{"compound": "Lu2SiO5(1 0 0) surface", "space_group": "C2/c, no. 15", "method": "band alignment (HSE06, as a correction to r2SCAN)", "HSE06 conduction band offset relative to InP [eV]": 3.07, "Ev(InP) − Ev at the HSE06 level [eV]": 1.66, "lower of the electron and hole barriers from InP (HSE06, most stable facet) [eV]": 1.66}
{"compound": "BaNd2NiO5(0 1 0) surface", "space_group": "Immm, no. 71", "method": "band alignment (HSE06, as a correction to r2SCAN)", "remark": "about 0.9 eV more on a face of like energy; 4f levels left out", "HSE06 conduction band offset relative to InP [eV]": 1.75}
{"compound": "hardystonite (Ca2ZnSi2O7)", "system": "(1 0 1) surface plane", "method": "band alignment (HSE06, as a correction to r2SCAN)", "HSE06 conduction band offset relative to InP [eV]": 2.69, "Ev(InP) − Ev at the HSE06 level [eV]": 1.87, "lower of the electron and hole barriers from InP (HSE06, most stable facet) [eV]": 1.87}
{"compound": "aluminate sodalite Cd4Al6O12Te(2 1 0) surface", "system": "against: InP", "method": "band alignment (HSE06, as a correction to r2SCAN+rVV10)", "HSE06 conduction band offset relative to InP [eV]": 0.49, "Ev(InP) − Ev at the HSE06 level [eV]": 2.01, "minimum band offset relative to InP (HSE06) [eV]": 0.49}
{"compound": "BaZn2Si2O7(1 1 0) surface", "space_group": "Cmcm, no. 63", "method": "band alignment (HSE06, as a correction to r2SCAN)", "remark": "about 1.3 eV more on a face of like energy", "HSE06 conduction band offset relative to InP [eV]": 1.54}
{"compound": "ε-Ag2V4O11(0 0 1) surface", "system": "against: InP", "method": "band alignment (HSE06, as a correction to r2SCAN)", "remark": "from the mean of two faces 0.7 eV apart", "HSE06 conduction band offset relative to InP [eV]": -1.12, "Ev(InP) − Ev at the HSE06 level [eV]": 1.96, "minimum band offset relative to InP (HSE06) [eV]": -1.12}
{"compound": "Pr2Te4O11", "space_group": "C2/c", "system": "(001) surface", "method": "band alignment (HSE06, as a correction to r2SCAN)", "remark": "4f levels left out", "HSE06 conduction band offset relative to InP [eV]": 2.71, "Ev(InP) − Ev at the HSE06 level [eV]": 0.70, "lower of the electron and hole barriers from InP (HSE06, most stable facet) [eV]": 0.70}
{"compound": "orthorhombic LaGaO3(1 2 1) surface", "space_group": "Pnma, no. 62", "method": "band alignment (HSE06, as a correction to r2SCAN)", "HSE06 conduction band offset relative to InP [eV]": 2.22, "Ev(InP) − Ev at the HSE06 level [eV]": 1.88, "lower of the electron and hole barriers from InP (HSE06, most stable facet) [eV]": 1.88}